We ran r2SCAN on orthorhombic Y$_3$Zn$_4$Sn$_4$ intermetallic (Immm, No. 71) and found that its plasma frequency is 3.52 eV, its rms band velocity at the Fermi level is 6.16 ×10⁵ m/s, its bulk resistivity × electron mean free path is 25.5 ×10⁻¹⁶ Ω m², its minimum plasma frequency is 3.13 eV, its highest plasma frequency ω$_p$ in any direction is 3.73 eV and its ρλ product along the best axis is 22.9 ×10⁻¹⁶ Ω m².

When rhombohedral Sc$_2$MgAu$_4$Ga intermetallic (R$\bar{3}$m, No. 166) is calculated with r2SCAN, the plasma frequency is 4.60 eV, the rms band velocity at the Fermi level is 6.04 ×10⁵ m/s, the bulk resistivity × electron mean free path is 15.5 ×10⁻¹⁶ Ω m², the minimum plasma frequency is 4.45 eV, the highest plasma frequency ω$_p$ in any direction is 4.67 eV and the ρλ product along the best axis is 15.1 ×10⁻¹⁶ Ω m².

When tetragonal ZrNiBN (P4/nmm, No. 129) is calculated with r2SCAN, the plasma frequency is 4.03 eV, the rms band velocity at the Fermi level is 4.18 ×10⁵ m/s, the bulk resistivity × electron mean free path is 13.8 ×10⁻¹⁶ Ω m², the minimum plasma frequency is 3.87 eV, the highest plasma frequency ω$_p$ in any direction is 4.33 eV and the ρλ product along the best axis is 11.1 ×10⁻¹⁶ Ω m².

When orthorhombic SrLa$_5$In$_6$ intermetallic (Immm, No. 71) is calculated with r2SCAN, the plasma frequency is 3.03 eV, the rms band velocity at the Fermi level is 4.43 ×10⁵ m/s, the bulk resistivity × electron mean free path is 27.0 ×10⁻¹⁶ Ω m², the minimum plasma frequency is 2.91 eV, the highest plasma frequency ω$_p$ in any direction is 3.12 eV and the ρλ product along the best axis is 25.0 ×10⁻¹⁶ Ω m².

When cubic TiPdAuAl intermetallic (F$\bar{4}$3m, No. 216) is calculated with r2SCAN, the plasma frequency is 4.53 eV, the rms band velocity at the Fermi level is 4.77 ×10⁵ m/s and the bulk resistivity × electron mean free path is 11.8 ×10⁻¹⁶ Ω m².

When hexagonal SrPd$_2$Ag$_3$ intermetallic (P6/mmm, No. 191) is calculated with r2SCAN, the plasma frequency is 5.39 eV, the rms band velocity at the Fermi level is 8.86 ×10⁵ m/s, the bulk resistivity × electron mean free path is 15.8 ×10⁻¹⁶ Ω m², the minimum plasma frequency is 5.31 eV, the highest plasma frequency ω$_p$ in any direction is 5.54 eV and the ρλ product along the best axis is 14.6 ×10⁻¹⁶ Ω m².

We ran r2SCAN on orthorhombic VRh$_2$ intermetallic (Pnma, No. 62) and found that its plasma frequency is 2.96 eV, its rms band velocity at the Fermi level is 2.38 ×10⁵ m/s, its bulk resistivity × electron mean free path is 14.5 ×10⁻¹⁶ Ω m², its minimum plasma frequency is 2.71 eV, its highest plasma frequency ω$_p$ in any direction is 3.27 eV and its ρλ product along the best axis is 11.4 ×10⁻¹⁶ Ω m².

When hexagonal La$_2$B$_3$Br (P$\bar{6}$m2, No. 187) is calculated with r2SCAN, the plasma frequency is 1.71 eV, the rms band velocity at the Fermi level is 2.07 ×10⁵ m/s, the bulk resistivity × electron mean free path is 40.9 ×10⁻¹⁶ Ω m², the minimum plasma frequency is 1.46 eV, the highest plasma frequency ω$_p$ in any direction is 1.82 eV and the ρλ product along the best axis is 40.2 ×10⁻¹⁶ Ω m².